Computed values

compound & symmetry & case & method & result \\
\hline
Co2Ta4Se13 & C2/m & (40-1) surface, no spin & r2SCAN+rVV10 & specific surface energy 0.27 J/m^2 \\
BaAg3Ga2 & P6/mmm & neutral Ba vacancy & DFT-r2SCAN & change in total cell magnetization due to one vacancy 0.00 Bohr magnetons \\
aluminum tantalate & #12 & neutral aluminum monovacancy, Al-rich & r2SCAN+rVV10 & formation enthalpy 13.08 eV \\
orthorhombic lead hafnate & #55 & - & DFT-HSE06 & net magnetization 0.00 μB/atom \\